- reaction Rh(CO)* → Rh* + CO* on Rh(111) precovered with 9.9 AlCl per nm², in-plane cell area 1.01 nm²: harmonic transition-state theory on optB88-vdW//rev-vdW-DF2 (remark: the same calculation in rev-vdW-DF2 missed its lab check on clean surfaces' barriers; the layer rearranges into a higher form than its reference, and a lower one may exist; an adsorbed state may be short-lived) log10(k_rev/s⁻¹) at 300 °C, per site at unit coverages 10.7
- TiO₂ (anatase, 8 f.u.) with Ti partially replaced by 1 Sc and 1 V, energetically most favorable arrangement found, stress-free cell (P4̄2m): r2SCAN+rVV10 (remark: not checked against measurements) average length of the bonds to titanium 1.946 Å, effective number of neighbours coordinating titanium 6, average length of the bonds to scandium 2.063 Å, effective number of neighbours coordinating scandium 6, average length of the bonds to vanadium 1.856 Å, effective number of neighbours coordinating vanadium 5.6